Within r2SCAN, indium titanate in Pnma is found to have a high-frequency dielectric constant ε∞ (r2SCAN) of 4.97. clinohedrite (CaZnSiO4·H2O) was studied in HSE06, where its computed direct gap Eg^dir equals 5.66 eV. Within r2SCAN+U, copper(II) gallate in I41/amd is found to have a formation energy of -1.7 eV/atom. Measurements on CuGa2O4 (Fd-3m) find a formation enthalpy of -1228 kJ/mol (298 K). Within HSE06, O16Sn7Zr in Immm is found to have a computed band-gap energy of 3.4 eV. Within r2SCAN, CaPbTe2 in P4/mmm is found to have a density of 6.16 g/cc, a signed distance to the hull of all other phases (positive above) of 7 meV/atom and a cohesive energy Ec of 3.57 eV/atom. BaCuCl3 in P21/c was studied in r2SCAN+rVV10, where its mean atomic volume equals 26 A^3/atom. Bi2SrTe4 in R-3m was studied in AMSET without the carriers' screening of phonons (r2SCAN's bands fitted to HSE06's, with spin-orbit coupling), where its electron mobility at 900 K (AMSET) equals 42 cm²/Vs, its AMSET power factor at 900 K and optimal electron doping equals 10.2 μW/(cm K²), its AMSET thermopower at n = 10¹⁹ cm⁻³ and T = 900 K equals -129 μV/K, its peak n-type ZT at 900 K with an assumed lattice thermal conductivity equals 0.34, its AMSET-calculated n-type mobility at 900 K along the axis with the second-highest mobility equals 61 cm²/Vs and its Fröhlich scattering rate for electrons in the pristine material at 900 K equals 167.6 per ps. Y2GeS in I41/amd was studied in r2SCAN, quasi-harmonic to first order, where its direction-averaged linear expansion coefficient αL(300 K) computed with the r2SCAN functional equals 10.9 ppm/K, its linear thermal expansivity α averaged from 300 K to 1000 K using the r2SCAN meta-GGA equals 11.3 ppm/K, its thermodynamic Gruneisen parameter γth at T = 300 K from the r2SCAN meta-GGA equals 1.52 and its isochoric temperature derivative of pressure at 300 K from r2SCAN equals 2.52 MPa/K. Within r2SCAN+rVV10, InSbTe3 in R3m is found to have a frequency of the lowest-lying optical mode of 38 cm^-1 and a maximum phonon frequency ω_max at Γ (with NAC) of 170 cm^-1. Within r2SCAN, α-ScO(OH) in Pnma is found to have a r2SCAN-BTE κl ∥ a at 300 K of 11.63 W/m·K, a lattice thermal cond. κ_latt ∥ b (T = 300 K, r2SCAN, Boltzmann eq.) of 26.34 W/m·K, a r2SCAN BTE lattice thermal conductivity along c at 300 K of 10.99 W/m·K, a phonon MFP at 50% of cumulative κL at 300 K from the Boltzmann transport equation with r2SCAN of 37.4 nm, a mean κ_lat at 300 K with no phonon–isotope scattering (r2SCAN phonon BTE) of 16.34 W/m·K and a Γ_4ph/Γ_total of heat-carrying phonons at 300 K (r2SCAN, BTE) of 4.9 %. AlN2Sc in Pna21 (wavelength: 589) was studied in HSE06, where its n(589 nm, HSE06) equals 2.25 and its HSE06 birefringence at 589 nm equals 0.045. Sn3S2Br2 in C2/m was studied in r2SCAN+rVV10, where its formation energy equals -0.6 eV/atom.